Formula; Space group; Theory; Remark; Mixing energy relative to Sn5Si3 and Pb5Si3 in the Amm2 structure [meV atom⁻¹]
Pb4SnSi3; Amm2, no. 38; PBEsol; doubtful: the cell and its end members may not have kept one structure; 30.08